Formula; System; Functional; Quadrupole coupling constant of ⁶⁷Zn [MHz]; Nuclear quadrupole coupling asymmetry η; net unpaired spin inside the atomic Voronoi polyhedron [electrons]; s contribution to the site's PAW-sphere spin magnetisation [electrons]; p-orbital spin population in the atom's PAW sphere [electrons]; d-orbital spin population in the atom's PAW sphere [electrons]
wurtzite zinc oxide; Zn vacancy, charge +1, spin 3/2, about C3v symmetry, nucleus: Zn with 4 O at 1.94 to 2.01 Å, 2.01 Å from the atom with the most spin, mean of 3 alike; DFT-HSE06; 17.8; 0.24; 0.009; -0.005; -0.005; 0.019